Ba2La2O2SeS2 [C2/m] by r²SCAN -> mean interatomic distance between sulfur and its 5 nearest neighbouring atoms 3.193 Å, mean interatomic distance between selenium and its 5 nearest neighbouring atoms 3.114 Å
ordered La2Se2.75S0.25 [Pm] by HSE06 -> mean interatomic distance between sulfur and its 5 nearest neighbouring atoms 3.027 Å, mean interatomic distance between selenium and its 5 nearest neighbouring atoms 3.097 Å